Computed values

| Formula | System | Method | Remark | Segregation energy from its most stable site in bulk Ir (negative if bound) (most stable site) [eV] |
|---|---|---|---|---|
| hydrogen at the (001) twist boundary (Σ5) of fcc iridium | segregant areal density 1.35 nm^-2 | r2SCAN | this method missed its lab check | -0.73 |